DFT results

| Crystal | System | Functional | Remark | Result |
|---|---|---|---|---|
| a free-standing (011) film of 8 cation layers cut from polar orthorhombic (Pca21) Hf0.5Zr0.5O2 | polar axis c, Hf and Zr in alternate planes, with 2 H2O taken up on each face per 37 Å² cell | r2SCAN+rVV10 | not checked against measurements; it may have no barrier to the lower form; only metastable | ⟨d(M–H2O)⟩ for H2O bound to 1 cation on the P+ face 2.31 Å; ⟨q_Bader⟩ for H2O coordinated by 1 cation on the positive polar face 0.01 e |
| freestanding (011)-oriented HfO2 thin film 8 cation layers thick, cut from the ferroelectric orthorhombic Pca2_1 phase | P ∥ c, 2 H2O(ads) per face, 37 Å² cell | r2SCAN+rVV10 | not checked against measurements | ⟨d(M–H2O)⟩ for H2O bound to 1 cation on the P+ face 2.27 Å; ⟨q_Bader⟩ for H2O coordinated by 1 cation on the positive polar face 0.01 e |
| free-standing rock-salt (Fm-3m) MgO(100) slab with 8 cation layers | 2×2 lateral supercell (A = 35 Å²), top and bottom surfaces each carrying 2 HF | r2SCAN+rVV10 | not checked against measurements | average bond length of surface H2O bonded to 1 metal atom 2.03 Å; average Bader charge of surface H2O bonded to 1 cation -0.02 e |
| free-standing wz-ZnO(11-20) (bulk space group P6_3mc, thickness of 10 cation layers) | 2 H2O(ads) per side per cell, cell area 29 Å² | r2SCAN+rVV10 | not checked against measurements; sensitive to the arrangement of H | average bond length of 1-fold cation-coordinated H2O at the termination with the lower vacuum level 2.02 Å; mean Bader charge on H2O coordinated to 1 cation on the lower-vacuum-level side 0.01 e |